Calculated properties

Task: estimate the r²SCAN+rVV10 result for AcAlBaS4 (space group P21/m).
Answer: distance between the nearest aluminum and sulfur atoms 2.23 Å, distance between the nearest actinium and sulfur atoms 2.99 Å and distance between the nearest barium and sulfur atoms 3.15 Å

Q: What does r2SCAN give for Y3Au4Ga2 (space group C2/m)?
A: The CIE L* is 77, the colour parameter a* is 1, the CIELAB b* is 9 and the chroma (C*_ab) is 9.

Experiment gives GaAs0.875P0.125 (alloy, F-43m) a refractive index of 3.26 (polycrystal, at 2070 nm, 300 K, Se- or Te-doped, n~1e18 cm-3). Experiment gives GaP0.125As0.875 (alloy, F-43m) an electronic permittivity of 10.46 (single crystal, 300 K, infrared optical measurement).
Task: estimate the r²SCAN shifted to the HSE06 gap result for As7Ga8P (space group F-43m).
Answer: static refractive index n(0) 3.22, high-frequency dielectric constant 10.4, real refractive index (589 nm) 3.67, direct absorption onset at α = 1 μm⁻¹ 1.54 eV, theoretical absorption onset energy minus bandgap 0.04 eV and direct absorption onset at α = 10 μm⁻¹ 2.73 eV

Q: What does r²SCAN+U give for LaMn2O8Sr3 (space group Amm2)?
A: The theoretical bandgap is 0.00 eV.

Task: estimate the r²SCAN+rVV10 result for Ba6BrGa2I3 (space group C2/m).
Answer: absolute local spin moment on Ga including SOC 0.30 μB and total spin magnetic moment with spin-orbit coupling 0.21 μB per formula unit

Q: What does r2SCAN give for FeNi7Rh2 (space group P-1)?
A: The volume is 11.4 Å^3/atom.

Task: estimate the r2SCAN result for PtRh5Y6 (space group Cmmm).
Answer: position of the reflectivity dip 450 nm and reflectivity at the dip wavelength 32 %

Task: estimate the r2SCAN result for Ga11Y3 (space group Immm).
Answer: elastic stiffness constant C11 101 GPa, elastic stiffness constant C12 59.5 GPa, elastic stiffness constant C13 71.9 GPa, elastic stiffness constant C22 118 GPa, elastic stiffness constant C23 54.4 GPa and elastic stiffness constant C33 98.0 GPa

Q: What does r²SCAN+rVV10 give for As2AuBa2Rh (space group P-6m2)?
A: The shear modulus is 30.7 GPa, the Young's modulus is 80.1 GPa, the Poisson's ratio is 0.31, the density is 7.69 g cm⁻³, the bulk modulus −V(∂P/∂V) is 66.6 GPa and the Ranganathan–Ostoja-Starzewski anisotropy index is 0.24.

Q: What does r2SCAN give for Ca4GeInN2 (space group Amm2)?
A: The distance between the nearest calcium and nitrogen atoms is 2.36 Å and the distance between the nearest indium and germanium atoms is 2.86 Å.

Q: What does r2SCAN give for Ca5Pd6Si6 (space group Im-3m)?
A: The mean Bader basin volume V_Bader of Ca is 13.7 Å³, the mean Bader basin volume V_Bader of Pd is 20.9 Å³ and the mean Bader basin volume V_Bader of Si is 22.1 Å³.

Task: estimate the r²SCAN+rVV10 result for hydrochlorothiazide form I (C7H8ClN3O4S2).
Answer: electron band mass 15.00 m_e